First-principles data

La7RuCl12 (R-3) by r2SCAN+rVV10 => Cl 3p orbital occupancy per atom 5.4, occupied Cl 3p band center relative to the valence band maximum -5.67 eV
Hf₄Ni₄Si₇ (I4/mmm) by r2SCAN (remark: metallic, and in good metals electrons carry most of the heat) => B/G ratio 1.64, longitudinal elastic wave velocity (v_l) 6.02 km s⁻¹, transverse speed of sound 3.49 km s⁻¹, mean sound velocity v_m 3.87 km s⁻¹, Θ_D 480 K, κ_L,min 1.3 W/(m K)
VW₆Cr (Cmmm) by r2SCAN => L* (CIELAB colour) 80, CIE 1976 a* coordinate 1, CIELAB yellow-blue coordinate b* 1, C* (CIELAB color) 2
SiC₂N₆H₁₂F₆ (C2/m) by r2SCAN+rVV10 => H 1s orbital occupancy per atom 0.5, occupied H 1s band center relative to the valence band maximum -7.46 eV, F 2p orbital occupancy per atom 5.7, occupied F 2p band center relative to the valence band maximum -3.90 eV